Calculated properties

Task: estimate the PET-OMAD-S (machine-learned potential) result for Na4Lu4SeS7 (R3m).
Answer: bulk modulus K 51 GPa

Q: What does PET-OMat-S (machine-learned potential) give for AuCu6In2 (C2/m)?
A: The bulk modulus K is 112 GPa.

Q: What does PET-OMat-S (machine-learned potential) give for Fe2Pd2Ni3Pt3 (P1)?
A: The bulk modulus K is 105 GPa.

Q: What does EAM (force field) give for Ag3Al5 (Cm)?
A: The bulk modulus K is 99 GPa.

Task: estimate the r2SCAN+rVV10 result for Zn2TeSe (P4mm).
Answer: bulk modulus K 25 GPa

Q: What does MACE-MPA-0 (machine-learned potential) give for TiCuSn4 (P4/mcc)?
A: The bulk modulus K is 70 GPa.

Q: What does MACE-MPA-0 (machine-learned potential) give for Sr3NiAg (C2/m)?
A: The bulk modulus K is 17 GPa.

Q: What does PBEsol give for CdZn3Se4 (I-42m)?
A: The bulk modulus K is 62 GPa.

Q: What does MACE-MPA-0 (machine-learned potential) give for Pt2Pd7 (P-31m)?
A: The bulk modulus K is 170 GPa.

Task: estimate the PBEsol result for BaZnGa (P63/mmc).
Answer: bulk modulus K 38 GPa

Task: estimate the SevenNet-0 (machine-learned potential) result for NaLiMn2Cl6 (R3).
Answer: bulk modulus K 21 GPa

Task: estimate the MACE-MPA-0 (machine-learned potential) result for BaSrGeO4 (P21/m).
Answer: bulk modulus K 50 GPa